First-principles data

CaNiRhSi2 [I-4m2] / DFT-r2SCAN / interband contribution to ε_2 at 0.5 eV 60 / interband contribution to ε_2 at 0.75 eV 49 / interband contribution to ε_2 at 1 eV 30 / interband contribution to ε_2 at 1.25 eV 26 / interband contribution to ε_2 at 1.5 eV 18 / interband contribution to ε_2 at 2 eV 10
Sc2CuAu [P4/mmm] / DFT-r2SCAN / interband contribution to ε_2 at 0.5 eV 74 / interband contribution to ε_2 at 0.75 eV 26 / interband contribution to ε_2 at 1 eV 13 / interband contribution to ε_2 at 1.25 eV 7.5 / interband contribution to ε_2 at 1.5 eV 7.3 / interband contribution to ε_2 at 2 eV 6.4
In5Ga5Sn [P-6m2] / DFT-r2SCAN / interband contribution to ε_2 at 3 eV 6.4 / interband contribution to ε_2 at 5 eV 1.4
Ti5NbRh4 [P4/mmm] / DFT-r2SCAN / interband contribution to ε_2 at 3 eV 20 / interband contribution to ε_2 at 5 eV 12
Y4SbTe2Se [P2/m] / r2SCAN+rVV10 / interband contribution to ε_2 at 3 eV 5.4 / interband contribution to ε_2 at 5 eV 8.6
Ni6RhPd [P4/mmm] / DFT-r2SCAN / interband contribution to ε_2 at 3 eV 11 / interband contribution to ε_2 at 5 eV 4.8
Ag3Au [Pmmn] / DFT-r2SCAN / interband contribution to ε_2 at 3 eV 3.5 / interband contribution to ε_2 at 5 eV 3.9
filled skutterudite PrOs4As12 / DFT-r2SCAN / interband contribution to ε_2 at 0.5 eV 11 / interband contribution to ε_2 at 0.75 eV 3.2 / interband contribution to ε_2 at 1 eV 4.3 / interband contribution to ε_2 at 1.25 eV 4.3 / interband contribution to ε_2 at 1.5 eV 12 / interband contribution to ε_2 at 2 eV 13